r²SCAN gives the U-Ru-Zn compound URu2Zn (P4/mmm) a uranium 6d density of states at the Fermi energy per eV per uranium atom of 0.12, a uranium 5f density of states at the Fermi energy per eV per uranium atom of 1.38, a ruthenium 4d density of states at the Fermi energy per eV per ruthenium atom of 0.16 and a zinc 3d density of states at the Fermi energy per eV per zinc atom of 0.009.
r²SCAN predicts that YFeSn2 (P-1) has an yttrium 4d density of states at the Fermi energy per eV per yttrium atom of 0.26, an iron 3d density of states at the Fermi energy per eV per iron atom of 0.45, a tin 5s density of states at the Fermi energy per eV per tin atom of 0.016 and a tin 5p density of states at the Fermi energy per eV per tin atom of 0.14.
r²SCAN gives the Mg-Pt-In compound MgPtIn (P-62m) a platinum 5d density of states at the Fermi energy per eV per platinum atom of 0.16, an indium 5s density of states at the Fermi energy per eV per indium atom of 0.092 and an indium 5p density of states at the Fermi energy per eV per indium atom of 0.46.
r²SCAN predicts that the Zr-Pt-In compound Zr4Pt2In5 (P2/m) has a zirconium 4d density of states at the Fermi energy per eV per zirconium atom of 0.80, a platinum 5d density of states at the Fermi energy per eV per platinum atom of 0.24, an indium 5s density of states at the Fermi energy per eV per indium atom of 0.038 and an indium 5p density of states at the Fermi energy per eV per indium atom of 0.19.
r²SCAN gives europium bismuth sulfide (Eu2BiS4) (Pnma) a europium 5d density of states at the Fermi energy per eV per europium atom of 0.072, a europium 4f density of states at the Fermi energy per eV per europium atom of 3.45, a bismuth 6s density of states at the Fermi energy per eV per bismuth atom of 0.030, a bismuth 6p density of states at the Fermi energy per eV per bismuth atom of 0.035 and a sulfur 3p density of states at the Fermi energy per eV per sulfur atom of 0.19.
r²SCAN predicts that Co4Ni (Immm) has a cobalt 3d density of states at the Fermi energy per eV per cobalt atom of 0.75 and a nickel 3d density of states at the Fermi energy per eV per nickel atom of 0.86.
r²SCAN predicts that zirconium iron aluminum hydride (Zr6FeAl2H10) (P-62c) has a zirconium 4d density of states at the Fermi energy per eV per zirconium atom of 0.66, an iron 3d density of states at the Fermi energy per eV per iron atom of 0.63, an aluminum 3p density of states at the Fermi energy per eV per aluminum atom of 0.14 and a hydrogen 1s density of states at the Fermi energy per eV per hydrogen atom of 0.012.
r²SCAN gives the Ti-Cu-Zn compound Ti2CuZn5 (I4/mmm) a titanium 3d density of states at the Fermi energy per eV per titanium atom of 0.82, a copper 3d density of states at the Fermi energy per eV per copper atom of 0.065 and a zinc 3d density of states at the Fermi energy per eV per zinc atom of 0.009.
r2SCAN+rVV10 gives silver palladium telluride (AgPdTe3) (P-1) a silver 4d density of states at the Fermi energy per eV per silver atom of 0.072, a palladium 4d density of states at the Fermi energy per eV per palladium atom of 0.22, a tellurium 5s density of states at the Fermi energy per eV per tellurium atom of 0.024 and a tellurium 5p density of states at the Fermi energy per eV per tellurium atom of 0.47.
r2SCAN+U gives CaLa3Mn4O12 (Pm) a calcium 3d density of states at the Fermi energy per eV per calcium atom of 0.004, a lanthanum 5d density of states at the Fermi energy per eV per lanthanum atom of 0.006, a lanthanum 4f density of states at the Fermi energy per eV per lanthanum atom of 0.003, a manganese 3d density of states at the Fermi energy per eV per manganese atom of 0.23 and an oxygen 2p density of states at the Fermi energy per eV per oxygen atom of 0.059.
r²SCAN gives MnU2N3 (Immm) a manganese 3d density of states at the Fermi energy per eV per manganese atom of 0.35, a uranium 6d density of states at the Fermi energy per eV per uranium atom of 0.17, a uranium 5f density of states at the Fermi energy per eV per uranium atom of 1.16 and a nitrogen 2p density of states at the Fermi energy per eV per nitrogen atom of 0.046.
r²SCAN gives the V-Mo-Ir compound V4MoIr5 (P4/mmm) a vanadium 3d density of states at the Fermi energy per eV per vanadium atom of 1.13, a molybdenum 4d density of states at the Fermi energy per eV per molybdenum atom of 0.64 and an iridium 5d density of states at the Fermi energy per eV per iridium atom of 0.36.